Computed values

crystal; symmetry; case; theory; remark; result
the gas-phase reaction CH3CH2CCH → CH2CCH + CH3; -; -; RPBE//PBE0-D3(BJ); -; reaction enthalpy at 298 K 282.2 kJ/mol
gaseous InCpMe; -; name: (cyclopentadienyl)(methyl)indium; binary-encounter-Bethe (BEB) theory on Hartree-Fock orbitals with an ωB97M-V threshold; not checked against measurements; "peak total electron-impact ionization cross section 18.6 Å²; electron energy at the peak of the ionization cross section 71 eV"
clean Ru(0001) vs. amorphous HfO2 with 6.7 OH/nm²; -; "initial uptake of (cyclopentadienyl)tris(dimethylamido)hafnium after the inhibitor 3-hexyne (100 Pa; a full layer wherever it stays), 10 Pa precursor partial pressure"; transition-state theory on rev-vdW-DF2//r2SCAN+rVV10 (no better than guessing on published processes); "this method missed its lab check on sticking probabilities; first steps on ideal surfaces, not a film's selectivity; one patch of a glass that a learned potential made; this approach missed its lab check on selectivity; uptake on Ru(0001) is rough"; "log10 of the uptake rate on Ru(0001) over that on HfO2 (150 °C) -24.5; log10 of the uptake rate on Ru(0001) over that on HfO2 (250 °C) -21.9; log10 of the uptake rate on Ru(0001) over that on HfO2 (350 °C) -19.7"
the aqueous reaction H2O + GaCl2(SbH2)(H2O) → GaCl2(OH)(H2O) + SbH3; -; undissociated molecules at 1 mol/L in pure water, no explicit solvent; ωB97M-V/SMD//B3LYP-D4; checked against only a few measurements; "Gibbs energy of reaction at 25 °C 8.7 kJ/mol; electronic energy of reaction 30.2 kJ/mol"
SnCa2Ge2; P4/mbm; r²SCAN geometry; r2SCAN + SOC; -; "ballistic conductance per area (across the (001) plane) 0.251 ×10¹⁵ S/m²; ballistic conductance per area (across the (100) plane) 0.394 ×10¹⁵ S/m²; ballistic conductance per area (across the (110) plane) 0.380 ×10¹⁵ S/m²; ballistic conductance per area (across the (101) plane) 0.349 ×10¹⁵ S/m²; ballistic conductance per area (across the (111) plane) 0.364 ×10¹⁵ S/m²"
silicon nitride wet-etch step in which aqueous HF with H3PO4 breaks the Si-N bond of the model cluster Si(NH2)2(OH)-NHSiH3; -; 1 M pre-complexed etchant, +3 explicit H2O, associative route; ωB97M-V/SMD//B3LYP-D4; "this method missed its lab check; the vibrations don't confirm a saddle"; Gibbs energy of the first transition state relative to the separated reactants (Si-F forms, 25 °C) 17.5 kJ/mol
non-crystalline InGaZnO4; -; "O atom (neighbours Zn at 1.97 Å (which has 4 O), Zn at 1.98 Å (5 O), Zn at 1.98 Å (4 O), Zn at 2.02 Å (4 O); 3.22 Å from the defect) at an O vacancy holding one H (charge 0; as H on metal; the missing O was bonded to 2 Ga and 1 Zn; nearest metals Ga at 1.9 Å, Zn at 2.5 Å, Ga at 2.9 Å, Ga at 3.0 Å and In at 3.6 Å)"; r²SCAN; "a learned potential made the glass; this form is never the stable one in HSE06"; "net s spin on the atom (in its PAW sphere) 0.006 electrons; net p spin on the atom (in its PAW sphere) 0.055 electrons"
Si; -; Sc interstitial (Sc_i), charge +2, spin 1/2, about C3v symmetry, nucleus: Si with 4 Si at 2.35 Å, 5.97 Å from the atom with the most spin, mean of 3 alike; DD-PBE0 on HSE06 geometries; -; net spin on the atom (in its Voronoi cell) 0.006 electrons
the aqueous equilibrium [Y(H2O)8]³⁺ + C2H4NO2⁻ ⇌ [Y(C2H4NO2)(H2O)6]²⁺ + 2 H2O; -; ligand, in any protonation state: glycinate; ωB97M-V/SMD//B3LYP-D4 with 12 explicit outer waters; "this method missed its lab check; the method's mean absolute error on like measurements is 1.8 log units"; "log10 of the binding constant at 25 °C 5.0; standard Gibbs energy of reaction at 25 °C -28.5 kJ/mol"
5-cation-layer free-standing (100) slab of NaCl-type GaN (Fm-3m); -; bare surfaces; r2SCAN+rVV10; "not checked against measurements; the k-mesh can miss a band edge"; "ionisation energy (mean of both faces) 4.80 eV; electron affinity (mean of both faces) 4.46 eV; theoretical band gap (counting any surface states) 0.35 eV"
the reaction MoO(PhEt)* → MoO* + PhEt* on Mo(321); -; PhEt: ethylbenzene; rev-vdW-DF2; this method puts whole depositions too far uphill; reaction energy (each species adsorbed separately) 0.06 eV
zinc blende SiGe; -; Si vacancy complexed with the Ge vacancy (V_Si–V_Ge), an ordered alloy, charge -3, spin 1/2, about C1 symmetry, nucleus: Si with 3 Ge at 2.41 to 2.51 Å, 4.28 Å from the atom with the most spin; r2SCAN on HSE06 geometries; sensitive to the k-mesh; net spin on the atom (in its Voronoi cell) 0.056 electrons